Calculated properties

| Crystal | Symmetry | Theory | Formation energy from the elements [eV/atom] |
|---|---|---|---|
| Pd₇Y | Fm3̄m | r²SCAN+D3(BJ)-ATM+SOC | -0.46 |